r²SCAN predicts that the (010) surface of BiInO3 in Pna21 (11.3 Å film) has a calculated band gap of 3.0 eV.

r²SCAN predicts that Nb substituting for W (next to 8 W) in TaW3 in P4/mmm (1 in 24) has a density of states within about 0.4 eV of the Fermi level of 0.401 states/eV per atom.

LDA predicts that fluorite-type PtSn2 in Fm-3m has a density of states within about 0.4 eV of the Fermi level of 0.360 states/eV per atom.

PBEsol predicts that Rb2Al2SeS3 in Pm has an energy of mixing from RbAlS2 and RbAlSe2 in the Ama2 structure of -1.575 meV/atom.

PET-MAD-S 1.6 (machine-learned potential) predicts that Sb₂SnZn₂ in I4cm has a volume of 26 Å³/atom.

r²SCAN gives a (101)-oriented surface of CsHS in I4/m (6.0 Å film) an electron affinity of 0.8 eV.

PBEsol predicts that AgCl₃Rb in C2/c has a volume of 30 Å³/atom.

revPBE0 gives Al3N2P in Cm a calculated widest gap near the Fermi level of 1.714 eV and a calculated gap between filled and empty levels of 1.714 eV.

r²SCAN gives Ce substituting for Ti in Ruddlesden-Popper Sr2TiO4 in I4/mmm (1 in 5) (remark: doubtful: it includes the strain energy of another functional's geometry) a substitution energy of 1.7 eV.

HSE06 predicts that Ga₂NbV₂ in C2/m has a calculated band gap of 0.0 eV.

PBEsol predicts that the (010) surface of Ge4S2SeTe in P21/m (5.9 Å film) has a calculated smallest direct gap of 0.655 eV.

PET-OMAD-S (machine-learned potential) predicts that RuZr₄ in I4/m has a lowest optical phonon at the zone centre (negative if imaginary) of 66.84 cm⁻¹.

TM gives Al₂LaMgPt₄ in R3̄m a density of states within about 0.4 eV of the Fermi level of 0.390 states/eV per atom.

r2SCAN+rVV10 gives mercury-site indium (InHg) in HgS₂Zn in P4̄m2 (1 in 8) (remark: doubtful) a substitution energy of -0.3 eV.

MACE-MPA-0 (machine-learned potential) predicts that AuMg₄PtRh₂ in R3̄m has an energy of formation of -0.6 eV/atom.

r2SCAN+D3(BJ) predicts that a (100)-oriented surface of BaBiHMg in P4/nmm (4.7 Å film) has an electron affinity of 1.7 eV.